Computed values

compound, space group, method, magnetisation μ0M [T], min(E_non-FM) − EFM [meV per magnetic atom]
Gd₂Ni₂O₅, "Ima2, #46", r2SCAN+U, 0.00, -31